Formula	Space group	Method	Calculated E_gap [eV]
K₃CeU₂Te₆	No. 12	HSE06 hybrid DFT	1.33
K₂SnP₂O₇	No. 14	HSE06 hybrid DFT	5.33
Fe5GeB2	I4/mcm	HSE06 hybrid DFT	0.00
Y₃N₂S	No. 194	HSE06 hybrid DFT	0.00
C₅H₆N₂O₄	No. 2	r2SCAN+rVV10	3.54
Eu₃YV₄O₁₆	No. 21	HSE06 hybrid DFT	3.46
MgPd₁₅Cu₄	No. 123	r2SCAN meta-GGA	0.00
La₃Mg₄Pd₄	No. 71	r2SCAN meta-GGA	0.00
C7H6OS	P-1	r2SCAN+rVV10	3.23
Ni₉Zn₂Sb	No. 123	r2SCAN meta-GGA	0.00
Ba2AuN2	C2/c	HSE06 hybrid DFT	0.00
SrCrTcO6	P312	HSE06 hybrid DFT	0.82
BaAl₂SnS₆	No. 15	HSE06 hybrid DFT	1.57
Rb₂NpO₅	No. 123	HSE06 hybrid DFT	0.00
Tl₅BiF₈	No. 166	HSE06 hybrid DFT	4.37
LiWPt₆	No. 123	r2SCAN meta-GGA	0.00
C₁₀H₆CoN₆NaO₈	No. 2	r2SCAN+rVV10	2.59
AgAu₃Sn	No. 63	HSE06 hybrid DFT	0.00
CsMn₂Br₆	No. 12	r2SCAN+U+rVV10	0.19
Bi₂Cu(SeO₃)₄	No. 14	HSE06 hybrid DFT	3.86
La₂Au₅Ge₃	No. 72	r2SCAN meta-GGA	0.00
Au(O₂)F₄	No. 2	HSE06 hybrid DFT	1.21
HgSnSe	No. 67	HSE06 hybrid DFT	0.00
Ca₃MoN₄	No. 31	r2SCAN meta-GGA	3.00
CsCaInS3	Cmcm	HSE06 hybrid DFT	3.07
Ca₆AuN₃Br₂	No. 164	r2SCAN meta-GGA	1.17
CaZr₄(PO₄)₆ (calcium zirconium phosphate)	No. 148	HSE06 hybrid DFT	6.20
Hf₆MnIr₅	No. 71	r2SCAN meta-GGA	0.00
Sc₂ReB₆	No. 55	r2SCAN meta-GGA	0.00
C₁₈H₃₀F₂O₂P₂	No. 2	HSE06 hybrid DFT	3.98
LaMnNi₄H₇	No. 216	r2SCAN meta-GGA	0.00
Na3Bi2SbS6	C2/m	HSE06 hybrid DFT	1.64